fluorinated In2O3(111) surface of the bixbyite phase at a F coverage of 3.4 nm⁻², ligand transfer F* + Si(CH3)3(NMe2) → NMe2* + SiF(CH3)3, which hands NMe2 to a top In atom (originally bonded to 3 O and 3 F), A = 1.78 nm² per surface cell; RPBE//r2SCAN+rVV10 (remark: r2SCAN+rVV10 missed its lab check on barriers; a higher saddle may lie on the way; the barrier may be largely the molecule's release from another site); barrier height measured from the adsorbed state 2.15 eV; ΔE_TS (relative to the separated reactants) 2.69 eV; E_TS − E_products(ads) 0.92 eV
Li–S pair (neutral atoms, isolated), lowest-lying state found, measured from the free-atom dissociation limit; scalar-relativistic LDA (remark: not checked against measurements); pair interaction energy at an interatomic distance of 0.25 Å 802.3 eV; pair interaction energy at an interatomic distance of 0.3 Å 565.5 eV; pair interaction energy at an interatomic distance of 0.35 Å 405.9 eV; pair interaction energy at an interatomic distance of 0.4 Å 294.4 eV; pair interaction energy at an interatomic distance of 0.45 Å 215.5 eV; pair interaction energy at an interatomic distance of 0.5 Å 159.4 eV
gas-phase dissociative ionization e⁻ + MoMe6 → MoMe5 + CH3⁺ + 2 e⁻; B2GP-PLYP-D3(BJ)//ωB97X-D3(BJ) (remark: not checked against measurements); reaction threshold energy from thermochemistry at 0 K 10.82 eV
SiClCH3 adsorbed on the Si-terminated (112) surface of tetragonal MoSi2; r2SCAN+rVV10//rev-vdW-DF2 (remark: the same calculation in rev-vdW-DF2 missed its lab check); E_f (vs. CH4(g), SiH4(g), HCl(g), H2(g)) -1.42 eV
clean Rh(111), Cl atom (in CH3Cl2Si; bonded to Si, and to Rh of the surface; one of 2 alike) of reacted SiMeCl3 (split into CH3Cl2Si (on Rh) and Cl (on Rh)), θ = 1.01 nm⁻²; r2SCAN ΔSCF on r2SCAN+rVV10 geometries (remark: its lab check passed, but had no case like this; other products may be lower); binding energy E_b of the chlorine 2p3/2 level with respect to the Fermi energy after calibration to one experimental line 199.07 eV
gas-phase ion-pair formation e⁻ + SiH3(dmp) → SiH2(dmp)⁺ + H⁻ + e⁻, dmp: 3-dimethylaminopropyl; CCSD(T)//ωB97X-D3(BJ) (remark: not checked against measurements); reaction threshold energy from thermochemistry at 0 K 7.25 eV
β-N4Si3, Si–vacancy defect pair (Si_N–V_N), charge +2, on the N site with 3 Si at 1.73 to 1.74 Å and the N site with 3 Si at 1.73 Å, atom: N with 4 Si at 1.86 to 1.92 Å, 1.9 Å from the defect; r2SCAN meta-GGA (remark: leaves out electrons in basins with no nucleus); QTAIM atomic charge of N in the ground state -2.30 e; Δq_Bader(N) relative to the pristine bulk 0.01 e
layered hexagonal phase of AlN with a scandium cation fraction of 33.3%, constrained to stay flat, ε_xx = ε_yy = -3% referred to the wurtzite phase's (0001) plane, one SQS realization, Al32Sc16N48; DFT-LDA (remark: not checked against measurements); total energy difference with respect to the wurtzite-phase film 415.1 meV per formula unit
GaN(10-10) facet whose top Ga atoms each carry one OH and whose top N atoms each carry one H, etch step *Ga + *NH + HCl(g) + H2O(g) → *Ga-Cl + *NH-H + H2O(g) (HCl splitting its H-Cl bond over Ga and NH, with H2O as the proton's relay), 0.99 nm² slab model; RPBE//r2SCAN+rVV10 (remark: not checked against measurements); barrier height ΔE‡ above the adsorbed pre-reaction complex 2.09 eV; ΔE_TS vs. isolated reactants 1.96 eV; transition-state energy relative to the adsorbed products 0.23 eV; effective activation energy E_a,eff (largest rise from any state to any subsequent state, desorption included) 2.09 eV
He–Co pair (neutral atoms, isolated), lowest-lying state found, measured from the free-atom dissociation limit; scalar-relativistic r2SCAN (remark: not checked against measurements; r2SCAN's free Co atom has a configuration that isn't the lowest in CCSD(T)); pair interaction energy at an interatomic distance of 2.8 Å 0.041 eV
Hf(NEtMe)4 adsorbed on Si(100)-(2×1), with one OH and one H on each dimer, and every OH on the same side of the row, coverage 0.42 per nm², reacted: HfC12H33N4 (with H from the surface, on O); rev-vdW-DF2//r2SCAN+rVV10 (remark: not checked against measurements; other products may be lower); energy change on reactive adsorption of the gas-phase molecule (negative if exothermic) -2.27 eV
amorphous indium gallium zinc oxide with an atomic ratio of In:Ga:Zn = 5:1:6, In atom (neighbours O at 2.06, 2.07, 2.13, 2.24 and 2.26 Å; nearest metal Zn at 3.00 Å; 4.82 Å from the defect) at an O vacancy (charge +1; the missing O was bonded to 2 In and 2 Zn; nearest metals In at 2.0 Å, Zn at 2.0 Å, In at 2.5 Å, Zn at 2.7 Å and Zn at 3.1 Å); r2SCAN meta-GGA (remark: not checked against measurements; a learned potential made the glass; it may ionize in a larger cell; this method's Ga and In couplings were 30 to 70% too small in two measured radicals; the isotropic part lacks core polarization; this form is never the stable one in HSE06); isotropic hyperfine constant A_iso of ¹¹⁵In 184 MHz; ¹¹⁵In hyperfine coupling tensor principal component (smallest in magnitude) 181 MHz; intermediate-magnitude principal value of the ¹¹⁵In hyperfine tensor 182 MHz; principal value of A(¹¹⁵In) with the largest magnitude 188 MHz